compound; symmetry; case; method; remark; result
β-gallium sesquioxide; -; Re dopant on a Ga site, Ga site, CN = 6 (O), d_avg = 2.00 Å, M = 0 μB (q = +4), 1 μB (q = +3), metastable at q = +4; DFT-HSE06; such values missed their lab check; PL FWHM (0 K, electron capture, initial charge +4) 0.52 eV
amorphous In-Zn-O with In:Zn = 1:2; -; "O atom (bonded to 2 In and 2 Zn; 3.78 Å from the defect) at interstitial H (charge -1; as a hydroxyl; nearest metals Zn at 2.2 Å, In at 2.5 Å, Zn at 2.5 Å, Zn at 2.6 Å and Zn at 2.7 Å)"; DFT-r2SCAN; "not checked against measurements; a learned potential made the glass; it may ionize in a larger cell; metals trap two of the electrons, and in HSE06 such forms are almost never as stable as charge +1; includes a lasting rearrangement of the glass; without the cell's charged background, about 0.2 eV higher per unit of positive charge; with the core hole its sign may differ"; "initial-state O 1s core-level shift (CLS) from the mean O binding energy in the defect-free film -0.34 eV; change in the atom's initial-state O 1s binding energy on introducing the defect -0.32 eV"
unsupported w-ZnO(0001) film (P6_3mc, 6 cation layers); -; 2×2 lateral cell of 36 Å², positive face decorated with NH2⁻ and negative face with H⁺, 3 per face per cell; r²SCAN+rVV10; "not checked against measurements; the relaxation didn't fully converge"; "cation Bader charge averaged over cation layer 1 (layer 1 at the positive polar face) 1.26 e; cation Bader charge averaged over cation layer 2 (layer 1 at the positive polar face) 1.26 e; cation Bader charge averaged over cation layer 3 (layer 1 at the positive polar face) 1.26 e; cation Bader charge averaged over cation layer 4 (layer 1 at the positive polar face) 1.26 e; cation Bader charge averaged over cation layer 5 (layer 1 at the positive polar face) 1.25 e; cation Bader charge averaged over cation layer 6 (layer 1 at the positive polar face) 1.23 e"
amorphous phase of InGaZnO4 (270 K/ps quench); -; O atom (neighbours Ga at 1.81 Å (which has 4 O), In at 2.09 Å (6 O), In at 2.14 Å (6 O)), pristine structure from quench run 6, 1 eV line broadening, absolute energy scale set by the measured peak of ZnO; r²SCAN with half a core hole; "not checked against measurements; a learned potential made the glass"; "oxygen K-edge photoabsorption cross section at peak 1 of 2 1.12 Mb; oxygen K-edge photoabsorption cross section at peak 2 of 2 0.99 Mb"
α-quartz SiO2; P3221; Tc on Si's site, net spin 2 μB at charge +1 and 1 μB at charge 0; DFT-r2SCAN; "the spin is unsure; such values missed their lab check"; "relaxation energy in charge state +1, from the equilibrium geometry of charge state 0 1.16 eV; S (q = +1, from the q = 0 geometry) 34; energy of the effective phonon mode at charge +1, 1D configuration coordinate for the +1/0 transition 26 meV; relaxation energy in charge state 0, from the equilibrium geometry of charge state +1 1.20 eV; S (q = 0, from the q = +1 geometry) 30; energy of the effective phonon mode at charge 0, 1D configuration coordinate for the +1/0 transition 31 meV"
fluorinated (-111) facet of m-HfO2 carrying 18.3 F per square nanometre; -; ligand transfer F* + PCl3 → Cl* + PFCl2, which hands Cl to a top Hf atom (originally bonded to 5 F and 3 O), 1.31 nm^2 surface supercell; rev-vdW-DF2//r²SCAN+rVV10; "not checked against measurements; the starting site has a lower form; the surface is metastable, as it has a lower form"; "E_ads before reaction (negative = bound) -0.34 eV; reaction energy from the separated reactants to the adsorbed products, before desorption 0.35 eV; reaction energy with the surface in its lowest-energy configuration found, separated reactants to separated products 0.17 eV"
clean Ir(111); -; "band of the rock of CH3 bonded to C (mixed with the twist of CH2 bonded to C and Ir; twist of CH2 bonded to C and Zn; the highest in wavenumber of 3 such; 2 modes per cell) at the reacting site before the step ZnEt* → Zn* + Et* (earlier: ZnEt2 dissociates at its bond to Et), supercell cross-section 1.0 nm²"; r²SCAN+rVV10; "such values missed their lab check in r2SCAN+rVV10; noisy force constants"; "harmonic vibrational frequency of the band's lowest mode 1228 cm⁻¹; max. harmonic freq. in the band 1236 cm⁻¹"
N vacancy in the interfacial region of pseudomorphic Al0.5Ga0.5N on GaN(0001); -; 1.5 Å into Al0.5Ga0.5N from interface 2, N-face (000-1) GaN against Al0.5Ga0.5N, site bonded to 2 Al + 2 Ga; DFT-HSE06; "one site in one model; one charge is only metastable; this method missed its lab check"; "ε(0/-1) − E_VBM, GaN 3.43 eV; trap level (0/-1) below E_C of GaN -0.22 eV; ε(0/-1) − E_VBM, Al0.5Ga0.5N 3.81 eV; trap level (0/-1) below E_C of Al0.5Ga0.5N 0.34 eV"
rutile GeO2; P42/mnm; Ir on Ge's site, net spin 2 μB at charge +1 and 1 μB at charge 0; DD-r²SCAN; -; "ΔQ (+1/0) 0.86 amu^½ Å; largest atomic displacement between the +1 and 0 charge states 0.04 Å"
amorphous Ga-Zn-O with Ga:Zn = 1:5; -; "Zn atom (bonded to 4 O; 2.57 Å from the defect) at an O vacancy holding one H (charge -1; as H on metal; the missing O was bonded to 1 Ga and 3 Zn; nearest metals Ga at 1.6 Å, Zn at 1.7 Å, Zn at 2.1 Å, Zn at 2.2 Å and Zn at 3.0 Å)"; DFT-r2SCAN; "not checked against measurements; a learned potential made the glass; it may ionize in a larger cell; metals trap two of the electrons, and in HSE06 such forms are almost never as stable as charge +1; without the cell's charged background, about 0.2 eV higher per unit of positive charge; with the core hole its sign may differ"; "initial-state Zn 1s core-level shift (CLS) from the mean Zn binding energy in the defect-free film 0.06 eV; change in the atom's initial-state Zn 1s binding energy on introducing the defect -0.07 eV"
a bilayer of H-MoSTe (Te-Mo-S from the bottom) on H-MoSTe (S-Mo-Te from the bottom) in AbA AcA stacking; -; sites lettered from the bottom, anions in capitals; DFT (LDA); not checked against measurements; "total energy referenced to the AbA BaB-stacked structure 87.68 meV per unit cell; interlayer distance between facing atomic planes 4.159 Å"
sapphire (aluminum(III) oxide); -; defect pair of a Ga dopant on an Al site and a Si dopant on an Al site, charge -1, C3 symmetry, atom: the defect's Si, with 6 O as neighbours; HSE06 at r²SCAN's lattice; -; Einstein wavenumber ν̃_E in the stiffest direction with the remaining atoms held fixed 529 cm⁻¹
gallium mononitride (GaN); -; defect pair of a Ca dopant on a Ga site and a Cd dopant on a Ga site, charge -1, spin 1/2, about Cs symmetry, nucleus: N with 3 Ga at 1.90 to 1.91 Å and 1 Cd at 2.16 Å, 3.34 Å from the atom with the most spin, mean of 2 alike; DFT-HSE06; -; "¹⁴N isotropic hyperfine coupling constant 2.08 MHz; dipolar hyperfine coupling T of ¹⁴N (A∥ = A_iso + 2T) 2.03 MHz; C_Q(¹⁴N) -0.70 MHz; EFG asymmetry parameter η 0.25; atomic spin population (Voronoi partitioning) 0.035 electrons; PAW-sphere s spin population of the atom 0.001 electrons"
aluminium nitride (AlN); -; defect pair of a B dopant on an Al site and a Ca dopant on an Al site, charge +1, spin 1, about C1 symmetry, nucleus: Al with 4 N at 1.83 to 1.91 Å, 1.91 Å from the atom with the most spin; DFT-HSE06; the isotropic part lacks core polarization; "aluminum-27 A-tensor principal value closest to zero -11.4 MHz; intermediate-magnitude principal component of A(²⁷Al) -13.3 MHz; largest-magnitude principal value of the ²⁷Al hyperfine tensor -13.9 MHz"
diffusion of Cl toward the bulk at the Co/Si-terminated CoSi(100) surface; -; 1.3 Cl/nm², surface → subsurface (2.15–4.3 Å), most stable sites; RPBE + harmonic transition-state theory on rescaled rev-vdW-DF2 geometries and vibrations; "not checked against measurements; a lower route may have been missed; the saddle leads to a state with a displaced host atom"; "decimal logarithm of the rate constant k in reciprocal seconds at 200 °C -91.8; decimal logarithm of the rate constant k in reciprocal seconds at 300 °C -73.8; decimal logarithm of the rate constant k in reciprocal seconds at 400 °C -61.1"
Si dangling bond (Si₂Ge back-bonds) near the interface of SiO2 with Si0.75Ge0.25(110) strained to the Si lattice; -; 0.8 Å into the Si0.75Ge0.25 from interface 2, total charge +1, reaction: Si-H + H in a bond of the channel → bare Si + H2; HISS; "one path at one site in one model; an end point may not be fully relaxed; more than one step, with one saddle converged; the reactants have a lower arrangement; the same calculation in HSE06 missed its lab check"; forward activation energy 0.76 eV